DFT results

r²SCAN run on Ce3S6Zn (Cmc2_1) finished: calculated total gap width in the non-metallic spin channel = 2.21 eV
r2SCAN+U run on CaNiRuO6 (C2) finished: calculated total gap width in the non-metallic spin channel = 1.33 eV
r²SCAN run on CeCr4Se8 (R-3m) finished: calculated total gap width in the non-metallic spin channel = 0.95 eV
r²SCAN run on F12INa6 (R-3) finished: calculated total gap width in the non-metallic spin channel = 4.60 eV
r2SCAN+U+rVV10 run on Cs2I6MnNa (P-3m1) finished: calculated total gap width in the non-metallic spin channel = 3.19 eV
r²SCAN run on BiMgO6Sr2 (P2_1/c) finished: calculated total gap width in the non-metallic spin channel = 2.65 eV
r2SCAN+U run on NbNiO6Sr2 (C2/m) finished: calculated total gap width in the non-metallic spin channel = 3.11 eV
r2SCAN+U run on Mn2ScO6 (P-31m) finished: calculated total gap width in the non-metallic spin channel = 3.42 eV
r2SCAN+U+rVV10 run on Br6CuMo (R-3) finished: calculated total gap width in the non-metallic spin channel = 3.05 eV
r²SCAN run on HfLa6O12 (R-3) finished: calculated total gap width in the non-metallic spin channel = 4.80 eV
r2SCAN+U run on Mn2O8Rb3 (R-3m) finished: calculated total gap width in the non-metallic spin channel = 2.61 eV
r²SCAN run on F7K3Li2 (P2/m) finished: calculated total gap width in the non-metallic spin channel = 7.94 eV
r²SCAN run on Ba3IrO7 (P4/mbm) finished: calculated total gap width in the non-metallic spin channel = 0.33 eV
r²SCAN run on Cl12Cu3KNa4 (Im-3) finished: calculated total gap width in the non-metallic spin channel = 1.46 eV
r²SCAN run on marcasite-type CoTe2 finished: calculated total gap width in the non-metallic spin channel = 0.90 eV
r²SCAN run on BaO10Pa4 (R-3m) finished: calculated total gap width in the non-metallic spin channel = 3.69 eV